Calculated properties

Within DFT-LDA, a (010) surface slab of CaY2Te3 (approximately 9 Å thick, with Sr on the outermost Ca sites) is found to have a work function φ of 2.9 eV. Within r2SCAN+SOC, Au8Ag3Al2(010) [Cmmm, no. 65] (film thickness 7.5 Å) (remark: doubtful: the k-mesh, or the interpolation on it, may be too coarse) is found to have a work function φ of 4.3 eV. Within r2SCAN+rVV10+SOC, Zr2ZnAl(010) [Amm2, no. 38] (film thickness 8.4 Å) is found to have a work function φ of 3.4 eV. Within DFT-LDA, Ca2RhN2(001) [I4/mmm, no. 139] (film thickness 18.4 Å) is found to have a work function φ of 2.9 eV.